Within DFT (PBEsol), orthorhombic PtOS (Cmmm) is found to have a mean atomic volume of 14.3 Å^3/atom.

Within DFT (PBE), monoclinic Ni<sub>4</sub>SiPd<sub>3</sub> (Pm) (nonmagnetic calculation) is found to have a density of states N(E) averaged over approximately E<sub>F</sub> ± 0.2 eV of 1.304 states/eV per atom.

sphalerite ZnSe (under biaxial strain of +0.5% in the (001) plane) was studied in PBEsol0, where its calculated VBM–CBM gap equals 2.47 eV. Experiment gives unstrained ZnSe (F-43m) a band gap of 2.58 eV (298 K).

orthorhombic CuAsF<sub>4</sub> (Cmmm) was studied in PET-MAD-S 1.6 (machine-learned potential), where its lowest q = 0 optical phonon frequency ν<sub>opt</sub> (minus sign if imaginary) equals -299.1 1/cm.